MACE-MPA-0 (machine-learned potential) run on SnHfPb2O6 (Pmm2) (remark: without LO-TO splitting) finished: highest-frequency Γ mode without LO–TO splitting = 709 1/cm
PBE+D3(BJ) run on beta-GaS (P63/mmc), -1% biaxial strain in the (0001) plane (remark: without LO-TO splitting) finished: highest-frequency Γ mode without LO–TO splitting = 376 1/cm; vs experimental value: unstrained GaS (β, P63/mmc): highest zone-centre phonon 360.7 cm⁻¹ (293 K, A1g, Raman-active modes, Raman scattering)
PBEsol run on α-LiFeO2-type lithium indate, under uniaxial strain of +2% in the [001] direction (remark: without LO-TO splitting) finished: highest-frequency Γ mode without LO–TO splitting = 552 1/cm
PET-OMat-S (machine-learned potential) run on CuAgNi2 (Fm-3m) (remark: without LO-TO splitting) finished: highest-frequency Γ mode without LO–TO splitting = 233 1/cm
AM05 run on TaAlPb2O6 (Fm-3m) (remark: without LO-TO splitting) finished: highest-frequency Γ mode without LO–TO splitting = 819 1/cm
MACE-MPA-0 (machine-learned potential) run on GaInN2 (R-3m) (remark: without LO-TO splitting) finished: highest-frequency Γ mode without LO–TO splitting = 537 1/cm
MACE-MPA-0 (machine-learned potential) run on Zn4SSeTe2 (R3m) (remark: without LO-TO splitting) finished: highest-frequency Γ mode without LO–TO splitting = 280 1/cm
PBE+D3(BJ) run on Ga3InSe3S (P3m1) (remark: without LO-TO splitting) finished: highest-frequency Γ mode without LO–TO splitting = 300 1/cm